Formula, Symmetry, System, Method, Remark, Result
a-ZrO2-coated a-Al2O3, -, O atom (bonded to 4 Zr at 2.11 to 2.50 Å; 2.1 Å from the defect's centre; 4.4 Å into the amorphous ZrO2 from the interface) at an O vacancy (charge +2; 5.5 Å into the amorphous ZrO2 from the interface) in a stack, r2SCAN ΔSCF on HSE06 geometries, atoms' shifts narrowly missed their lab check; one small model of the interface; includes a wider rearrangement of the stack, O 1s core-level shift relative to the same atom in the defect-free structure 0.42 eV
amorphous In-Ga-Zn oxide (In:Ga:Zn = 3:1:2), -, "O atom (of a hydroxyl; neighbours Ga at 1.83 Å (which has 4 O), In at 2.19 Å (6 O); H at 0.973 Å; 0.97 Å from the defect) at interstitial H (charge -1; as a hydroxyl; nearest metals Ga at 2.3 Å, In at 2.6 Å, In at 2.8 Å, In at 2.8 Å and Ga at 3.0 Å)", HSE06 on r2SCAN geometries, "such values missed their lab check; a learned potential made the glass; it may ionize in a larger cell; metals trap two of the electrons, and in HSE06 such forms are almost never as stable as charge +1; the sign means little, as η is near 1", C_Q (e²qQ/h) of ¹⁷O -5.88 MHz; η (EFG) 0.96
amorphous In-Ga-Zn oxide (In:Ga:Zn = 1:1:2), -, "In atom (bonded to 5 O at 2.10 to 2.16 Å), defect-free, quenched sample 7", r2SCAN with semicore states, "such values missed their lab check, which had only other elements; a learned potential made the glass", ¹¹⁵In NQCC (C_Q) 217 MHz
HfSiO4, I41/amd, "N on O's site next to P on Si's site, charge +1, Cs symmetry, local vibrational mode: the only one", DFT-r2SCAN, may lie within the host's longitudinal optical band, KE(defect P)/KE(mode) 0.26; kinetic energy distribution (KED) fraction for the most strongly contributing of 3 O atoms located 1.54 Å from the defect P 0.19; mode kinetic energy fraction on O at 1.54 Å from the defect P atom (2nd highest value among 3 such neighbors) 0.10; mode kinetic energy fraction on O at 1.54 Å from the defect P atom (3rd highest value among 3 such neighbors) 0.10; KE(defect N)/KE(mode) 0.05; inclination to the c axis of the motion of the phosphorus atom in the defect 15 deg
product complex of the gas-phase abstraction TaH3Cp2 + Br → TaH2Cp2 + HBr, -, calculated as a doublet, ωB97X-D3(BJ), -, scissile Ta–H bond distance 2.65 Å; MBO of the Ta–H bond that breaks in the reaction 0.10; Br–H separation for the bond created by the reaction 1.49 Å; Mayer bond index of the Br-H bond that the reaction creates 0.78
aqueous cleavage of the Si-O bond of Si(C(CH3)3)(CH3)2-OSiH3 (a cluster model of a silylated oxide or low-k film) by HF, -, "extra explicit H2O: 3, etchant: 1 mol/L, pathway: direct, no adduct", ωB97M-V/SMD//B3LYP-D4, this method missed its lab check; the change with temperature is unreliable, "effective activation Gibbs energy at 80 °C (maximum rise above the lowest preceding minimum, reactants included) 129.5 kJ mol⁻¹; log10 of the pseudo-first-order Eyring rate constant per bond in s⁻¹ at 80 °C and 1 mol/L etchant -6.3"
isolated slab with 8 metal-atom layers built from bulk ferroelectric Pca21 ZrO2 in the (101) orientation, -, "bulk P along [001], NH3 surface density of 3 per 37 Å² on each of the two faces", r2SCAN+rVV10, not checked against measurements; the bare film is only metastable; it may have no barrier to the lower form; sensitive to the arrangement of H; only metastable, "change in ionization potential relative to the bare film (from the bulk VBM, averaged over both surfaces) -2.00 eV"
bixbyite In2O3, -, "gallium on the indium site, lowest-energy configuration for each charge state", HSEsol, not checked against measurements, "charge-state +1 relaxation volume, Fermi level pinned to the valence band edge -6.5 Å^3; relaxation volume in charge state +1 with the Fermi level at the conduction band minimum -0.9 Å^3"
a-Si:H with 10 at.% H (H12Si108 model), -, "reaction Si-H + CH3OH → Si-OCH3 + H2 of one molecule with one Si-H bond, at one 1.49 Å bond picked as typical, with the attacked Si bonded to 1 H and 3 Si, and the leaving H to 1 Si, in the product", r2SCAN+rVV10, a learned potential made the glass, atoms-in-molecules (AIM) charge on the Si undergoing attack 0.80 e; net atomic charge of the molecule's O from Bader analysis -1.42 e
OsAl, "Pm-3m, #221", "isolated [100] nanowire with a diameter of 0.59 nm, made, modeled as a periodic Al3Os3 cell of 6 atoms", PBEsol on rescaled r2SCAN geometries, this method missed its lab check on elements' work functions, work function 4.30 eV
acid hydrolysis of the Si–O bond in the SiO2 cluster model Si(OSiH3)(OH)2-OSiH3 by aqueous H3O⁺, -, "1 further explicit water, etchant at 1 mol/L, associative path", PBE0-D3(BJ)/SMD//B3LYP-D4, this method missed its lab check; the change with temperature is unreliable; with so few waters the barrier may be far off, log10 of the pseudo-first-order Eyring rate constant per bond in s⁻¹ at 80 °C and 1 mol/L etchant -0.6; log10 of the pseudo-first-order Eyring rate constant per bond in s⁻¹ at 160 °C and 1 mol/L etchant 0.3
Si22C22O33H66 model of organosilicate glass (SiCOH) with a methyl-to-silicon ratio of 1, -, "reaction Si-CH3 + CH3OH → Si-OCH3 + CH4 of one molecule with one Si-CH3 bond, at a typical Si–C linkage of 1.84 Å, target Si bonded to 3 O and 1 C, leaving C to 3 H and 1 Si, with Si–C–X angles of 110°, 111° and 113°", transition-state theory on r2SCAN+rVV10, not checked against measurements; the glass is a bond-switching model; no tunnelling or back reaction, base-10 logarithm of the ZPE-inclusive rate prefactor in s⁻¹ at 900 °C 12.1